First-principles data

DFT-HSE06 run on m-HfO2, complex of a tantalum-for-hafnium substitution and a tin-for-hafnium substitution (Ta_Hf–Sn_Hf), charge 0, spin 1/2, about C1 symmetry, nucleus: Hf with 7 O at 2.05 to 2.24 Å, 3.96 Å from the atom with the most spin (remark: hardly checked against measurements for such a metal; this charge is never the stable one; the isotropic part lacks core polarization) finished: ¹⁷⁷Hf principal hyperfine coupling constant (smallest in magnitude) = 6.27 MHz, hafnium-177 hyperfine interaction tensor eigenvalue with the middle absolute value = 6.56 MHz, ¹⁷⁷Hf A-tensor eigenvalue of largest magnitude = 8.57 MHz